DFT results

[HSE06+D3(BJ)] Zr2TiSnS6Se2 [Cm, No. 8] (remark: doubtful: the cell and its end members may not have kept one structure): energy of mixing ΔE_mix (reference states: ZrTiS3Se and ZrSnS3Se, both in space group P3m1) = 28.43 meV per atom